Simulation summary

first transition state in the aqueous cleavage of the Si-Cl bond of Si(OSiH3)(OH)2-Cl (a cluster model of SiO2 with leftover Cl) by HF, 3 further explicit waters, etchant at 1 mol/L, associative path; at this point: Si-F forms and 2 H transfers by ωB97M-V/SMD//B3LYP-D4 → Wiberg bond index of the Si–Cl bond to the leaving group 0.74, intrinsic atomic orbital (IAO) charge on the Si center 1.77 e, leaving-chlorine IAO charge -0.43 e, Si-F WBO (bond being formed) 0.18
SiOCH, modeled as methylated amorphous SiO2 with 2.8 Si-CH3 and 1.4 OH per nm², reaction O-H* + BuCN → O-(BuCN·H)* (BuCN = pentanenitrile), lateral cell area 1.45 nm², under 10 Pa of gas by transition-state theory on rev-vdW-DF2//r2SCAN+rVV10 (remark: this method missed its lab check on sticking probabilities; one patch of a glass that a learned potential made; the slab may have a lower form) → Arrhenius activation energy of the reaction from the adsorbed state at 250 °C 1.92 eV, log10 of the rate constant from the adsorbed state in s⁻¹ at 250 °C -6.1, log10 of the back-reaction rate constant in s⁻¹ at 250 °C -2.3, log10 of the site-normalized forward reaction rate in s⁻¹ at 250 °C, treating the reaction as irreversible -12.1
SiMe2(OMe)2 adsorbed on hydroxylated α-Al2O3(0001), with 15.3 bridging OH per nm², molecular adsorbate, areal density 0.73 nm⁻² by r2SCAN+rVV10 in VASP (remark: not checked against measurements) → E_ads (negative for stable adsorption) -0.81 eV
BaIrP [P213], r2SCAN structure by HSE06 + Boltzmann transport with a constant mean free path (remark: the same calculation in r2SCAN missed its lab check) → ordinary Hall coefficient R_0 in the weak-field limit at 295 K (negative for electron-like carriers) 10.1 ×10⁻¹⁰ m³/C